trigonal WAs2Te2 (P3m1, no. 156)
functional: G0W0 with spin-orbit coupling
calculated band-gap energy: 1.0 eV

triclinic Ba8Bi3AsSe2 (P1, no. 1)
functional: DD-r2SCANH with spin-orbit coupling
calculated band-gap energy: 1.2 eV

rhombohedral Ti5C3N (R3m, no. 160)
functional: DFT-r2SCAN
calculated band-gap energy: 0.0 eV

rhombohedral strontium nitride fluoride (Sr2NF) (R-3m, no. 166)
functional: DFT-HSE06
calculated band-gap energy: 2.6 eV